We ran CHGNet 0.3.0 (machine-learned potential) on the (100) surface plane of low cristobalite (silica) (10.1 Å film) and found that its γ_surf is 1.89 J/m². Experiment gives SiO2 (amorphous) a mean surface energy of 0.27 J/m² (surface enthalpy).
We ran PBEsol on the (10-10) surface of AuCuSn2 (space group P-3m1) (11.0 Å film) and found that its γ_surf is 0.82 J/m².
We ran WC on a (111)-oriented α-lithium oxide surface (7.9 Å film) (remark: doubtful: it includes the strain energy of another functional's geometry) and found that its γ_surf is 0.59 J/m².
When the (11-20) surface plane of magnesium germanium nitride (MgGeN2) (space group R3m) (9.6 Å film) is calculated with PBEsol, the γ_surf is 1.21 J/m².
When a (001)-oriented Ti4VN5 surface (space group Immm) (7.4 Å film) is calculated with LDA (remark: doubtful: it includes the strain energy of another functional's geometry), the γ_surf is 3.32 J/m².
We ran PBE on a (100)-oriented Ta2VC3 surface (space group Immm) (9.2 Å film) (remark: doubtful: it includes the strain energy of another functional's geometry) and found that its γ_surf is 3.26 J/m².
When a (110)-oriented rock-salt cerium monosulfide surface (9.9 Å film) is calculated with MACE-MPA-0 (machine-learned potential), the γ_surf is 1.09 J/m².
We ran PBEsol on the (001) surface of baddeleyite-type TiO2 (space group P21/c) (12.3 Å film) (remark: doubtful: the reference from which the result counts may be unsound) and found that its γ_surf is 0.99 J/m². Experimentally, TiO2 (rutile, P42/mnm) has a mean surface energy of 2.2 J/m² (anhydrous surface).
When a (110)-oriented zinc-blende aluminum phosphide surface (11.6 Å film) is calculated with PET-OMat-S (machine-learned potential), the γ_surf is 0.89 J/m².
We ran PBEsol on a (110)-oriented TaMo2SbN2 surface (space group P4mm) (4.4 Å film) and found that its γ_surf is 1.06 J/m².
We ran r2SCAN+SOC on the (10-11) surface of ThCu2 (space group P6/mmm) (10.1 Å film) (remark: doubtful: it includes the strain energy of another functional's geometry) and found that its γ_surf is 1.28 J/m².
When the (11-20) surface of In2AlAsSb2 (space group P3m1) (4.4 Å film) is calculated with PBEsol, the γ_surf is 0.38 J/m².
We ran PBE on a (010)-oriented W2GeSi3 surface (space group Amm2) (4.6 Å film) and found that its γ_surf is 2.00 J/m².
When the (11-20) surface of In2GaSbAs2 (space group P3m1) (4.4 Å film) is calculated with SevenNet-l3i5 (machine-learned potential), the γ_surf is 0.36 J/m².
We ran PBEsol on a (10-10)-oriented LaPd2Zn surface (space group P63/mmc) (11.4 Å film) and found that its γ_surf is 1.59 J/m².
We ran PBE on a (010)-oriented BeZn2S2Te surface (space group Imm2) (3.9 Å film) and found that its γ_surf is 0.26 J/m².
We ran PBE on a (10-10)-oriented Ti2NbCN2 surface (space group P-3m1) (7.9 Å film) and found that its γ_surf is 2.50 J/m².
When a (10-10)-oriented IrCuAl2 surface (space group P63mc) (7.2 Å film) is calculated with PET-OMat-S (machine-learned potential), the γ_surf is 1.81 J/m².
When the (11-20) surface of Pb5S4Se (space group R-3m) (8.4 Å film) is calculated with PBEsol, the γ_surf is 0.36 J/m².
We ran PBEsol on the (100) surface of TaZrCu (space group I4mm) (8.6 Å film) and found that its γ_surf is 2.26 J/m².
We ran PET-OMat-S (machine-learned potential) on a (100)-oriented Ti2GeSi3 surface (space group C2) (8.4 Å film) and found that its γ_surf is 1.62 J/m².
When the (100) surface plane of molybdenum diphosphide (MoP2) (space group C2/m) (3.7 Å film) is calculated with PBE, the γ_surf is 1.41 J/m².
When a (100)-oriented In5N4As surface (space group Imm2) (5.5 Å film) is calculated with r²SCAN (remark: doubtful: it includes the strain energy of another functional's geometry), the γ_surf is 1.11 J/m².
We ran PBE on a (11-20)-oriented ScZnInO4 surface (space group R3m) (5.2 Å film) and found that its γ_surf is 1.05 J/m².
When the (010) surface of NiAuSn8 (space group C222) (17.5 Å film) is calculated with LDA (remark: doubtful: it includes the strain energy of another functional's geometry), the γ_surf is 0.54 J/m².
When the (110) surface of MnCrGe2 (space group Fm-3m) (4.1 Å film) is calculated with PBE (remark: doubtful: it includes the strain energy of another functional's geometry), the γ_surf is 0.33 J/m².
We ran PET-OMat-S (machine-learned potential) on the (001) surface plane of gold diantimonide (AuSb2) (space group Pa-3) (10.0 Å film) and found that its γ_surf is 0.28 J/m².
We ran PBEsol on the (11-20) surface of InGaAsSb (space group P3m1) (4.4 Å film) (remark: doubtful: it includes the strain energy of another functional's geometry) and found that its γ_surf is 0.44 J/m².
When a (111)-oriented fcc copper surface (6.2 Å film) is calculated with EAM (force field), the γ_surf is 1.24 J/m². As measured, Cu (Fm-3m) has a mean surface energy of 1.65 J/m² (solid-vapor).
We ran PBE on a (100)-oriented CrB-type calcium monosilicide surface (space group Cmcm) (13.5 Å film) (remark: doubtful: it includes the strain energy of another functional's geometry) and found that its γ_surf is 1.02 J/m².
We ran LDA on the (010) surface of InAl5 (space group C2/m) (4.5 Å film) (remark: doubtful: it includes the strain energy of another functional's geometry) and found that its γ_surf is 1.07 J/m².
We ran vdW-DF-cx on a (001)-oriented Ni3Al4 surface (space group C2/m) (13.6 Å film) and found that its γ_surf is 1.85 J/m².